Calculated properties

PtSeO3 (space group P2_1/m, #11) by HSE06+D3 => calculated least direct gap 3.56 eV, calculated band gap with spin-orbit coupling 3.25 eV, density 7.40 g/cm³, energy above competing phases 54 meV/atom